a-Al2O3 between ruthenium (0001) contacts, Ru atom (bonded to 1 O at 2.14 Å and 9 Ru at 2.58 to 2.81 Å; in the electrode's outer plane) in a stack
functional: r2SCAN ΔSCF
remark: atoms' shifts narrowly missed their lab check; one small model of the interface; the stack has a lower, rebuilt form
Ru 3d BE shift vs. RuO4(g) (solid from EF, gas from E_vac): -15.31 eV
shift in Ru 3d binding energy from its average over the electrode's interior ruthenium atoms: -0.18 eV